Within binary-encounter-Bethe (BEB) theory on G0W0 levels//ωB97X-D3(BJ), gaseous RuCp (name: (cyclopentadienyl)ruthenium) (remark: not checked against measurements) is found to have a σ<sub>ion</sub> (total, electron impact, 50 eV) of 21.1 Å², a σ<sub>ion</sub> (total, electron impact, 70 eV) of 21.7 Å², a σ<sub>ion</sub> (total, electron impact, 100 eV) of 20.8 Å², a σ<sub>ion</sub> (total, electron impact, 200 eV) of 16.2 Å², a σ<sub>ion</sub> (total, electron impact, 500 eV) of 9.47 Å² and a σ<sub>ion</sub> (total, electron impact, 1000 eV) of 5.72 Å².